Simulation summary

gallium zinc oxide (amorphous, 2 Ga per 1 Zn), Ga atom (bonded to 4 O at 1.82 to 1.88 Å) (the 4th highest in coupling of 4 such), no defects, quench #3 / HSE06 on r2SCAN geometries (remark: such values missed their lab check; a learned potential made the glass) / ⁷¹Ga quadrupolar coupling constant C_Q: -15.0 MHz
amorphous multicomponent oxide with In, Ga and Zn cations in a mole ratio of 1:4:1, Ga atom (bonded to 4 O; 3.80 Å from the defect) at an O vacancy holding one H (charge -1; as H on metal; the missing O was bonded to 1 In, 1 Ga and 1 Zn; nearest metals Ga at 1.7 Å, In at 2.0 Å, Zn at 2.2 Å, Ga at 3.2 Å and Ga at 3.7 Å) / HSE06 on r2SCAN geometries (remark: such values missed their lab check; a learned potential made the glass; metals trap two of the electrons, and in HSE06 such forms are almost never as stable as charge +1) / ⁷¹Ga quadrupolar coupling constant C_Q: 14.7 MHz
indium gallium oxide (amorphous, 1 In per 5 Ga), Ga atom (bonded to 5 O; 3.10 Å from the defect) at an O vacancy with one H 3.0 Å away (charge -1; as H on metal; the missing O was bonded to 3 Ga; the metals nearest to the vacant site are Ga at 1.4 Å, Ga at 1.7 Å, Ga at 2.2 Å, Ga at 3.5 Å and Ga at 3.5 Å) / DFT-r2SCAN (remark: such values missed their lab check; a learned potential made the glass; metals trap two of the electrons, and in HSE06 such forms are almost never as stable as charge +1; includes a lasting rearrangement of the glass) / ⁷¹Ga quadrupolar coupling constant C_Q: 9.2 MHz / quadrupole asymmetry parameter η: 0.81
indium gallium oxide (amorphous, 2 In per 1 Ga), Ga atom (bonded to 4 O at 1.80 to 1.90 Å) (the higher in coupling of 2 such), no defects, quench #4 / DFT-r2SCAN (remark: such values missed their lab check; a learned potential made the glass) / ⁷¹Ga quadrupolar coupling constant C_Q: 22.8 MHz / quadrupole asymmetry parameter η: 0.87
indium gallium oxide (amorphous, 1 In per 2 Ga), Ga atom (bonded to 5 O at 1.87 to 2.22 Å), no defects, quench #3 / DFT-r2SCAN (remark: such values missed their lab check; a learned potential made the glass) / ⁷¹Ga quadrupolar coupling constant C_Q: -18.0 MHz / quadrupole asymmetry parameter η: 0.42
gallium zinc oxide (amorphous, 5 Ga per 1 Zn), Ga atom (bonded to 4 O; 2.77 Å from the defect) at an O vacancy holding one H (charge +1; as H on metal; the missing O was bonded to 3 Ga; nearest metals Ga at 1.8 Å, Ga at 1.8 Å, Ga at 2.0 Å, Zn at 2.9 Å and Ga at 3.0 Å) / DFT-r2SCAN (remark: such values missed their lab check; a learned potential made the glass) / ⁷¹Ga quadrupolar coupling constant C_Q: -9.0 MHz / quadrupole asymmetry parameter η: 0.57
gallium zinc oxide (amorphous, 1 Ga per 1 Zn), Ga atom (bonded to 5 O; 3.78 Å from the defect) at an O vacancy with one H 2.2 Å away (charge -1; as H on metal; the missing O was bonded to 1 Ga and 3 Zn; the metals nearest to the vacant site are Zn at 1.5 Å, Zn at 1.9 Å, Zn at 2.1 Å, Ga at 2.3 Å and Ga at 3.4 Å) / DFT-r2SCAN (remark: such values missed their lab check; a learned potential made the glass; the structure isn't a minimum in HSE06; metals trap two of the electrons) / ⁷¹Ga quadrupolar coupling constant C_Q: -20.7 MHz / quadrupole asymmetry parameter η: 0.88
amorphous In-Ga oxide (In:Ga = 1:1), Ga atom (bonded to 4 O; to 5 O without the defect; 1.84 Å from the defect) at an O vacancy (charge +2; the missing O was bonded to 1 In and 2 Ga; nearest metals Ga at 1.8 Å, In at 1.9 Å, Ga at 2.9 Å, Ga at 3.2 Å and In at 3.7 Å) / HSE06 on r2SCAN geometries (remark: such values missed their lab check; a learned potential made the glass) / ⁷¹Ga quadrupolar coupling constant C_Q: 22.1 MHz